DFT results

monoclinic ZrO₂ (space group P2₁/c), substitutional Ta impurity at the Zr site paired with a substitutional Y impurity at the Zr site, charge -1, spin 1/2, about C1 symmetry, nucleus: Zr with 7 O at 2.01 to 2.31 Å, 3.93 Å from the atom with the most spin by r2SCAN on HSE06 geometries → integrated spin magnetization in the atom's Voronoi volume 0.035 electrons
baddeleyite-type HfO₂, substitutional Zr impurity at the Hf site paired with a native O interstitial, charge -1, spin 1/2, about C1 symmetry, nucleus: Hf with 8 O at 2.06 to 2.31 Å, 2.1 Å from the atom with the most spin by r2SCAN on HSE06 geometries (remark: this charge is never the stable one) → integrated spin magnetization in the atom's Voronoi volume -0.014 electrons
4H-SiC, substitutional S impurity at the C site paired with a native C interstitial, 4H polytype, charge +1, spin 1/2, on the hexagonal site of C, about C1 symmetry, nucleus: Si with 4 C at 1.86 to 1.89 Å, 2.25 Å from the atom with the most spin by DD-PBE0 on HSE06 geometries → integrated spin magnetization in the atom's Voronoi volume 0.030 electrons
diamond cubic Si (space group Fd-3m), Ga on Si's site next to S on Si's site, charge 0, spin 1/2, about C3v symmetry, nucleus: Si with 4 Si at 2.35 to 2.37 Å, 3.78 Å from the atom with the most spin, mean of 6 alike by DD-PBE0 on HSE06 geometries (remark: probably depends on the cell's size) → integrated spin magnetization in the atom's Voronoi volume 0.014 electrons
ZrHfO₄ (space group Pc), substitutional Y impurity at the Hf site paired with a substitutional Y impurity at the Zr site, polar orthorhombic phase, Hf and Zr in alternate (001) planes, charge -1, spin 1/2, about C1 symmetry, nucleus: Hf with 7 O at 2.05 to 2.21 Å, 2.16 Å from the atom with the most spin by r2SCAN on HSE06 geometries (remark: this charge is never the stable one) → integrated spin magnetization in the atom's Voronoi volume -0.015 electrons
zincblende SiGe, substitutional Mn impurity at the Si site, an ordered alloy, charge +1, spin 1, about Td symmetry, nucleus: Ge with 3 Si at 2.39 Å and 1 Mn at 2.51 Å, 2.51 Å from the atom with the most spin, mean of 4 alike by r2SCAN on HSE06 geometries (remark: may be spin-contaminated) → integrated spin magnetization in the atom's Voronoi volume -0.174 electrons